Calculated properties

When 6H-CaAlSi (at the r2SCAN equilibrium geometry) is calculated with LAK, the ρ₀λ product along a (constant mean free path approximation) is 18.4 ×10⁻¹⁶ Ω m², the c-axis ρ₀λ figure of merit in the constant-mean-free-path approximation is 63.1 ×10⁻¹⁶ Ω m² and the ρ<sub>0λ</sub> from the directionally averaged conductivity in the constant-mean-free-path approximation is 24.1 ×10⁻¹⁶ Ω m². When an O atom (neighbours Ga at 1.84 Å (which has 4 O), In at 2.08 Å (5 O), In at 2.13 Å (5 O)) in amorphous oxide with a metal composition of In:Ga:Zn = 10:1:1 (pristine structure from quench run 1, 1 eV line broadening, absolute energy scale set by the measured peak of ZnO) is calculated with LAK with a full core hole on r2SCAN geometries (remark: not checked against measurements; a learned potential made the glass), the cross section at the 1st of 2 maxima in the O K-edge NEXAFS spectrum is 0.99 Mb and the absolute height of the 2nd of 2 peaks in the oxygen K-edge absorption spectrum is 0.60 Mb. We ran r2SCAN on r2SCAN+rVV10 geometries on the reaction Hf-N + NH3 → Hf-NH2 + H-N of one molecule with one Hf-N bond in Hf<sub>2</sub>Si<sub>2</sub>O<sub>5</sub>N<sub>2</sub> in the amorphous state (at a typical Hf–N linkage of 2.33 Å, target Hf bonded to 6 O and 1 N, leaving N to 1 Si and 3 Hf, with Hf–N–X angles of 90°, 101° and 114°) (remark: the same calculation in r2SCAN+rVV10 missed its lab check on reaction energies; a learned potential made the glass; other bonds change too; the search is unsure in glasses with a metal; includes a lasting rearrangement of the glass) and found that its reaction energy relative to the gas-phase molecule and the pristine glass (negative = exothermic) is 0.53 eV. We ran r2SCAN molecular dynamics on the recoil ejection of N from the surface of pristine (10-10) facet of AlN (12.51 eV primary knock-on atom N, 0.84 Å deeper than the outermost atom, 4 N–Al bonds to the slab, directed along the normal toward vacuum, 0.93 nm² cell, 0 K, one simulation) and found that its E<sub>⊥</sub>(N) at t = 43.17 fs is 1.25 eV, its E<sub>⊥</sub>(N) at t = 56.76 fs is 0.80 eV and its E<sub>⊥</sub>(N) at t = 72.92 fs is 0.51 eV. When a Si atom (bonded to N of the surface) of reacted SiCl4 (split into Si (on N) and 4 × Cl (on Ta)) on TaN(100) (cubic, clean, distorted) (surface concentration Γ = 0.65 nm⁻²) is calculated with RPBE ΔSCF on r2SCAN+rVV10 geometries (remark: not checked against measurements; the thin slab distorts; the surface is metastable, as it has a lower form; the slab is probably too thin, so it may be 0.4 eV off; other products may be lower), the silicon 2p3/2 core-electron binding energy shift (ΔCEBE) from Si bonded to 4 Cl in gaseous SiCl<sub>4</sub>, after addition of the work function of the surface without adsorbate is -5.50 eV. When a two-atom system of uncharged V and Rh in free space (lowest of the calculated electronic states) is calculated with scalar-relativistic r2SCAN, the gap from the lowest to the next electron configuration found with the atoms 1.6 Å apart is 0.61 eV and the gap from the lowest to the next electron configuration found with the atoms 1.8 Å apart is 0.56 eV. We ran r2SCAN+rVV10 on the band of the bend of NH bonded to two Si (the higher in wavenumber of 2 such; one mode per cell) at the reacting site before the step N-H* + SiMe2(NMe2)2 → N-SiMe(NMe2)2* + CH4 on β-Si3N4(0001) with 6.0 NH2 and 6.0 NH per nm² (1.5 nm² cell) (remark: not checked against measurements) and found that its I<sub>IR</sub> per cell (E ⊥ surface) is 9.3 km/mol. When the loss of Cl⁻ from GaCl(NH<sub>2</sub>) on gas-phase electron attachment to leave neutral Ga(NH<sub>2</sub>) is calculated with ωB97M-V//ωB97X-D3(BJ) (remark: not checked against measurements), the 0 K thermochemical threshold energy is -1.20 eV. We ran r2SCAN + dilute-defect thermodynamics on a Li vacancy in Al<sub>3</sub>Li (space group Pm-3m) (remark: this method missed its lab check on diffusion in compounds) and found that its E<sub>f</sub>^eff (300 °C, stoichiometric) is 0.62 eV, its Arrhenius formation energy at 300 °C in Al-rich material (0.2 at.% excess Al) is 0.54 eV and its Arrhenius formation energy at 300 °C in Li-rich material (0.2 at.% excess Li) is 0.71 eV. We ran ωB97M(2)//PBE0-D3(BJ) on the gas-phase reaction NiI2 + NH3 → NiI(NH2) + HI (remark: not checked against measurements) and found that its reaction enthalpy at 298 K is 105.1 kJ mol⁻¹. We ran r2SCAN meta-GGA on a substrate-free layer, 1.22 nm thick, parallel to the (11-20) plane of elemental ruthenium (space group P6<sub>3</sub>/mmc) (9 monolayers) (remark: magnetic here, unlike the bulk, perhaps spuriously; functionals differ widely on its moments) and found that its density of states at the Fermi level is 1.08 states/(eV atom). When one Ne atom in hydrogenated amorphous silicon, with 10% H (modelled as H12Si108) (at one cell's bottleneck, in a ring of 11 Si atoms, centred 1.47 Å from the nearest atom of the undisturbed glass, closest contact Ne to H 2.11 Å, at the transition state) is calculated with r2SCAN+rVV10 (remark: a learned potential made the glass; the top is approximate, as no saddle converged), the neon partial charge from Bader analysis is -0.09 e, the maximum host-atom displacement is 0.67 Å and the glass strain energy is 0.47 eV. When monoclinic (P21/c) ZrO2 with Si on 6.25% of the cation sites (clamped to the polar phase's (001) plane at 0% biaxial strain, in its own lowest orientation, one quasi-random Zr30Si2O64 cell) is calculated with r2SCAN meta-GGA (remark: not checked against measurements), the average low-frequency dielectric constant at constant strain is 19.8, the static permittivity normal to the film at fixed strain, with its long axis along the film's normal and its twofold axis in the film's plane is 17.5, the direction-averaged optical permittivity is 4.72, the minimum principal value of the static relative permittivity tensor at fixed strain is 17.1, the intermediate principal static dielectric constant at constant strain is 19.0 and the greatest principal value of the static relative permittivity tensor at zero strain change is 23.2. When the gas-phase electron-impact dissociative ionization TeOCl + e⁻ → Cl⁺ + TeO + 2e⁻ is calculated with r2SCAN-D4//ωB97X-D3(BJ) (remark: not checked against measurements), the 0 K thermochemical threshold energy is 15.65 eV. We ran HSE06 on r2SCAN geometries on an O atom (bonded to 2 In and 1 Zn; 3.18 Å from the defect) at interstitial H (charge -1; as H on metal; nearest metals In at 1.8 Å, Zn at 2.3 Å, Zn at 2.7 Å, Zn at 2.9 Å and Zn at 3.0 Å) in a-InZnO (In:Zn = 1:1) (remark: such values missed their lab check; a learned potential made the glass; usually not the lowest form at this charge; includes a lasting rearrangement of the glass) and found that its ¹⁷O QCC (C_Q) is 3.76 MHz. We ran HSE06 hybrid DFT on the In-Si pair (In<sub>Si</sub>–Si<sub>i</sub>) in elemental silicon-I (charge 0, spin 1/2, about Cs symmetry, nucleus: Si with 4 Si at 2.35 to 2.40 Å, 2.73 Å from the atom with the most spin) (remark: probably depends on the cell's size; rough, as it's sensitive to the k-mesh; the isotropic part lacks core polarization) and found that its ²⁹Si a<sub>iso</sub> is -4.46 MHz and its axial component b of the ²⁹Si hyperfine tensor (A∥ = a + 2b) is 0.70 MHz.